Calculated properties

Q: What does LAK with a full core hole on r²SCAN geometries give for an O atom (neighbours Ga at 1.91 Å (which has 4 O), Zn at 1.98 Å (4 O), Zn at 2.12 Å (4 O), Zn at 2.13 Å (5 O); 2.46 Å from the defect) at an O vacancy (charge +2; the missing O was bonded to 1 In, 1 Ga and 2 Zn; nearest metals Zn at 1.5 Å, Ga at 2.3 Å, In at 2.4 Å, Ga at 3.2 Å and Zn at 3.3 Å) in low-density amorphous InGaZnO4 (5.53 g/cm³) (remark: such values missed their lab check; a learned potential made the glass)?
A: The O K-edge onset energy relative to that of the same atom in the defect-free cell is -0.22 eV and the O K-edge XAS spectral centroid relative to that of the same atom in the absence of the defect is -0.63 eV.